Computed values

- gaseous CHF2CF2CH2F, name: 1,1,2,2,3-pentafluoropropane: binary-encounter-Bethe (BEB) theory on G0W0 levels//ωB97X-D3(BJ) (remark: not checked against measurements) total electron impact ionisation cross-section at 200 eV 10.5 Å², total electron impact ionisation cross-section at 500 eV 6.88 Å², total electron impact ionisation cross-section at 1000 eV 4.37 Å²
- gaseous SO3, name: sulfur trioxide: binary-encounter-Bethe (BEB) theory on G0W0 levels//ωB97X-D3(BJ) (remark: not checked against measurements) total electron impact ionisation cross-section at 200 eV 5.73 Å², total electron impact ionisation cross-section at 500 eV 3.63 Å², total electron impact ionisation cross-section at 1000 eV 2.27 Å²